DFT results

compound, space group, case, functional, remark, result
Cd7ZnS8, Imm2, "neutral Cd vacancy (site 3 of 4), 32-atom cell", HSE06 hybrid DFT, -, calculated widest gap near the Fermi level 1.193 eV; calculated gap between filled and empty levels 0.000 eV
AgCu3(11-20), #166, 6.6 Å film, GGA-PBEsol, -, surface energy 1.43 J/m2
Ti3MoGa2, Cmmm, -, TM, -, calculated band gap 0.00 eV
SrCuGe(100), #109, 8.6 Å film, HSE06 hybrid DFT, -, calculated band gap 0.00 eV
delta-Al3Ni2, -, "point defect Pt_Ni, 1 in 12", HSE06 hybrid DFT, doubtful: it includes the strain energy of another functional's geometry, substitution energy -1.05 eV
CaMgP(100), #139, 10.2 Å film, r2SCAN+D4, -, work function 3.39 eV
NaNiO2(100), #59, 4.2 Å film, r2SCAN meta-GGA, -, ionization energy 4.27 eV
CuInS2(010), #33, 3.9 Å film, r2SCAN meta-GGA, -, surface energy 0.46 J/m2